Simulation summary

Calculations on a neutral carbon interstitial in HfWMo2Si8 (space group Cmmm) (24 atoms/cell) with BLYP yield a D(E) averaged from about 0.4 eV below to about 0.4 eV above EF of 0.283 states/eV per atom.
With r2SCAN, we obtain for cadmium-site gallium in Cu2CdSiS2Se2 (space group C2) (1 out of 4) a lattice parameter along the a axis of 11.82 angstrom, a b-axis length of 5.598 angstrom, a unit-cell edge length c of 5.607 angstrom, a mean distance between the dopant and its 4 nearest neighbours of 2.556 angstrom and a volume change per atom of -0.358 %.
Calculations on the (001) surface plane of SiN2 (space group Pa-3) (6.7 Å thick) with HSE06 yield a freestanding-film absorptance A(589 nm) of 0.000 % and a freestanding-film absorptance A(193 nm) of 3.411 %.
With PBEsol, we obtain for the (100) surface plane of SrAgTeF (space group P4/nmm) (6.4 Å thick) a surface energy σ of 0.58 J/m^2.
Calculations on a neutral I-on-Te antisite in Cs2TeCl4I2 (space group I4/mmm) (36-atom cell, from the pure elements) with PET-OMat-S+D3(BJ) (machine-learned potential) yield an E_form of 2.31 eV.
Calculations on LaPdSn (space group Pnma) with r2SCAN yield an average volume per atom of 24.6 Å³/atom.
Calculations on the (001) surface plane of Ta3Nb8 (space group C2/m) (18.6 Å thick) with PET-OMat-S (machine-learned potential) yield a surface energy σ of 2.35 J/m^2.
Calculations on CsGaBiH (space group P3m1) with HISS+SOC (remark: doubtful: the gap is so narrow that the bands may be crossed or inverted) yield a computed band gap Eg of 0.08 eV.
Calculations on potassium-site yttrium in KCu4S3 (space group P4/mmm) (1 out of 4) with r2SCAN yield a substitutional energy of -1.11 eV.
With r²SCAN+rVV10, we obtain for vanadium-site tungsten in Zr2TiVC4 (space group R3m) (1 out of 4) a substitutional energy of 0.49 eV.
With r2SCAN, we obtain for a neutral tellurium-on-zinc antisite in CdZnSeTe (space group I212121) (32 atoms/cell) a mean radial shift ⟨Δr⟩ of the defect's first neighbours (negative if inward) of 0.303 angstrom and a largest displacement magnitude among host-lattice atoms of 0.714 angstrom.
With PBEsol+DMFT, we obtain for Cr3Se4 (space group P-1) a max. long-lived d moment (PM state) of 3.839 μ_B and a largest instantaneous d-shell moment m_inst of 3.989 μ_B.